Q: What does HSE06 give for a Si dangling bond (backed by two O and one Si) with added CH3 near the interface of SiO2 on Si0.75Ge0.25(110) strained to Si (1.4 angstroms inside the SiO2 (amorphous) from interface 1) (remark: one site in one model; shallow levels aren't counted; a lower structure may be missing)?
A: The stable charge across the gap of Si0.75Ge0.25 is 0.00 e.

Q: What does r2SCAN give for calcium diffusion by exchange with a vacancy in Ni3Si (trinickel silicide) (Pm-3m) (on the Ni sublattice, in a pair with one Ni vacancy) (remark: not checked against measurements; activation energies built on it missed their lab check)?
A: The migration barrier (in all three dimensions) is 2.19 eV and the top of the highest hop in which the guest moves (above the lowest guest-vacancy pair) is 2.19 eV.

Q: What does HSE06 on r²SCAN+rVV10 geometries give for a freestanding (001)-oriented Hf0.5Zr0.5O2 thin film 6 cation layers thick, cut from the ferroelectric orthorhombic Pca2_1 phase (alternating hafnium and zirconium planes, polar direction c, 1 by 2 cell of area 53 Å² in which the positive face gains 1 F⁻ and the negative face has 1 O replaced by F) (remark: not checked against measurements; the k-mesh can miss a band edge)?
A: The electron affinity (from the bulk band edge, polarization's negative face) is 2.85 eV.

Q: What does HSE06 give for interstitial P in zinc-blende CdTe (F-43m)?
A: The distance from the P atom to its nearest neighbour, Te (charge +3) is 2.55 Å, the distance from the P atom to its nearest neighbour, Cd (charge +1) is 2.47 Å, the distance from the P atom to its nearest neighbour, Te (charge 0) is 2.45 Å and the distance from the P atom to its nearest neighbour, Cd (charge -1) is 2.46 Å.